{"formula": "O3 adsorbed on the clean W(110) surface", "case": "coverage 0.88 per nm², reacted: split into 3 × O (on W), 2 O-O bonds opened", "xc": "r2SCAN+rVV10", "minimum O-W distance between adsorbate O and surface W [angstrom]": 2.03}